Computed values

Zr₅C₄O (R3̄m) by HSE12s -> density of states within about 0.2 eV of the Fermi level 0.249 states/eV per atom
CaRh5 (P6/mmm) by DFT (r2SCAN) -> density of states within about 0.2 eV of the Fermi level 1.335 states/eV per atom
β-MoB, -1.6% uniaxial strain along [010] by AM05 (remark: doubtful: the k-mesh, or the interpolation on it, may be too coarse) -> density of states within about 0.2 eV of the Fermi level 0.446 states/eV per atom, mean Fermi velocity 5.734 10⁵ m/s
TiPtGe (P4/nmm) by DFT-PBEsol -> density of states within about 0.2 eV of the Fermi level 0.293 states/eV per atom
Ba₂OsCoO₆ (Fm3̄m) by DFT-PBEsol (remark: not the ground state) -> density of states within about 0.2 eV of the Fermi level 0.838 states/eV per atom, spin polarisation near the Fermi level 20.68 %, shear modulus (Hill average) 59.56 GPa, elastic constant C11 199.2 GPa, elastic constant C12 129.3 GPa, elastic constant C44 85.12 GPa
Sc₂PdSi₂ (C2/m), +2.4% uniaxial strain along [001] by MS0 (remark: doubtful: the average over energy may be far from the value at the Fermi level itself, and can even change the other way) -> density of states within about 0.2 eV of the Fermi level 0.673 states/eV per atom
CoPd2PtTe6 (R-3), at 0.5 GPa by DFT-PBEsol (remark: doubtful) -> density of states within about 0.2 eV of the Fermi level 0.477 states/eV per atom
Pb₃ZnSe₂Te₂ (Pmm2), on the lattice of Hg3ZnSe2Te2 by AM05 -> density of states within about 0.2 eV of the Fermi level 0.410 states/eV per atom